InGa4Sb5 (Imm2) was studied in evGW0@r2SCAN, where its optical absorption threshold at 10 per micron equals 2.037 eV, its reflectivity at 589 nm equals 41.40 %, its real refractive index (193 nm) equals 1.012 and its k at 193 nm equals 2.650.
Within HSE, BeAg2SiSe4 (I-4) is found to have an optical absorption threshold at 10 per micron of 3.497 eV, a reflectivity at 589 nm of 20.16 %, a real refractive index (589 nm) of 2.630, a k at 589 nm of 0.000, a real refractive index (193 nm) of 2.355 and a k at 193 nm of 1.711.
FeOsIn6 (Pmn2_1) was studied in HSE, where its optical absorption threshold at 10 per micron equals 1.462 eV, its reflectivity at 589 nm equals 44.11 %, its real refractive index (589 nm) equals 4.590, its k at 589 nm equals 1.264, its real refractive index (193 nm) equals 1.081 and its k at 193 nm equals 2.861.
Sn2Ge3STe4 (Cm) was studied in optB86b-vdW, where its optical absorption threshold at 10 per micron equals 0.932 eV, its reflectivity at 589 nm equals 70.98 %, its real refractive index (589 nm) equals 4.164, its k at 589 nm equals 5.544, its real refractive index (193 nm) equals 0.918 and its k at 193 nm equals 1.867.
Within evGW0@r2SCAN, LaBiO2IBr (Imm2) (remark: doubtful: the result may have an error that comes from the set-up or the analysis) is found to have an optical absorption threshold at 10 per micron of 4.194 eV.
Within GGA-PBEsol, Zn4Sn2SiGeN8 (Pm) is found to have an optical absorption threshold at 10 per micron of 2.964 eV, a reflectivity at 589 nm of 21.02 %, a real refractive index (589 nm) of 2.662, a k at 589 nm of 0.267, a real refractive index (193 nm) of 2.465 and a k at 193 nm of 1.296.
CaFeTaO5 (C2/c) was studied in N12, where its optical absorption threshold at 10 per micron equals 2.285 eV, its reflectivity at 589 nm equals 22.45 %, its real refractive index (589 nm) equals 2.763, its k at 589 nm equals 0.304, its real refractive index (193 nm) equals 1.548 and its k at 193 nm equals 1.196.
Within TASK, benitoite-type BaSi4O9 is found to have an optical absorption threshold at 10 per micron of 9.424 eV, a reflectivity at 589 nm of 4.837 %, a real refractive index (589 nm) of 1.564, a k at 589 nm of 0.000, a real refractive index (193 nm) of 1.667 and a k at 193 nm of 0.000.
NaCl-type MgSe was studied in r2SCAN+rVV10, where its optical absorption threshold at 10 per micron equals 4.285 eV, its reflectivity at 589 nm equals 19.43 %, its real refractive index (589 nm) equals 2.577, its k at 589 nm equals 0.000, its real refractive index (193 nm) equals 2.178 and its k at 193 nm equals 2.463. Measurements on it find a refractive index of 2.44 (rock salt, at 589 nm).
MgGa2GeN4 (Pmm2) was studied in DD-RSH-CAM, where its optical absorption threshold at 10 per micron equals 4.716 eV, its reflectivity at 589 nm equals 14.06 %, its real refractive index (589 nm) equals 2.200, its k at 589 nm equals 0.000, its real refractive index (193 nm) equals 2.644 and its k at 193 nm equals 0.477.
SbAsSSe2 (Cm) was studied in rMS-RPBEl, where its optical absorption threshold at 10 per micron equals 1.310 eV, its reflectivity at 589 nm equals 52.92 %, its real refractive index (589 nm) equals 4.986, its k at 589 nm equals 2.556, its real refractive index (193 nm) equals 1.042 and its k at 193 nm equals 1.678.
Within EV93, Yb2O2S (P-3m1) is found to have an optical absorption threshold at 10 per micron of 5.064 eV, a reflectivity at 589 nm of 15.38 %, a real refractive index (589 nm) of 2.290, a k at 589 nm of 0.000, a real refractive index (193 nm) of 2.889 and a k at 193 nm of 0.999.